Calculated properties

## Sc8AlInN10 (P-1)
r²SCAN results
remark: doubtful: it includes the strain energy of another functional's geometry
mixing energy relative to Sc4InN5 and Sc4AlN5 in the C2/m structure: 7.265 meV per atom